{"formula": "HCl-adsorbed bixbyite Y2O3(111) (9.3 HCl/nm², initially bare)", "case": "1.94 nm² cell", "xc": "r2SCAN+rVV10", "remark": "a rebuilt layer, which a real surface needn't reach; from a provisional projection", "initial mean ICOHP of intact O–Y backbonds, surface O later bonded to 1 added H [eV]": -3.90, "bond-averaged ICOHP for intact back bonds from surface O with 1 added H to neighboring Y, after modification [eV]": -2.90}